Formula, Space group, Method, Remark, Result
ErMgInS4, No. 74, DFT-HSE06, 4f levels left out, computed minimum direct band gap 1.71 eV
C12H10MnN2O6, C2/c, r²SCAN+rVV10, -, bulk modulus 24 GPa